DFT results

reaction Rh(acac)(cod)* → Rh(cyclo[CH2CH2CHCHCH2CHCHCH])(acac)* + H* on Rh(111) precovered with 5.7 CO per nm², 1.57 nm² cell, acac: acetylacetonate, cod: 1,5-cyclooctadiene by optB88-vdW//rev-vdW-DF2 (remark: the same calculation in rev-vdW-DF2 missed its lab check on clean surfaces' barriers) → activation energy from the adsorbed reactant 0.91 eV, TS energy shift, covered minus clean surface, gas-referenced -0.37 eV
the reaction Mo(PhEt)2* → Mo(cyclo[C(CHCH3)CHCHCHCHCH])(PhEt)* + H* on Mo(321), PhEt: ethylbenzene by optB88-vdW//rev-vdW-DF2 (remark: the same calculation in rev-vdW-DF2 missed its lab check; an adsorbate's ring lies on the surface, and has nearly left its metal) → activation energy from the adsorbed reactant 0.51 eV
the reaction CH2CHCH2* → CH2CCH2* + H* on Pt(111) by rev-vdW-DF2 (remark: this method missed its lab check) → activation energy from the adsorbed reactant 0.77 eV
elementary step CCCHCHCO* + * → CHCHCC* + CO* on Ir(100) by RPBE//rev-vdW-DF2 → activation energy from the adsorbed reactant 0.35 eV